Computed values

At the r²SCAN+rVV10 level, an ordered Mg0.25Cd0.75S(210) slab in P-43m (outermost layer a half-occupied layer of Cd, subsurface a half-occupied layer of S, Mg (out of MgCd) and 2 S, from the bulk band edges) shows an ionization potential (IP) of 6.0 eV.
According to r2SCAN, the (001) surface of Ba3Sn5 in Cmcm (ending in half a plane of Ba over Sn) has a γ_surf of 0.6 J m-2.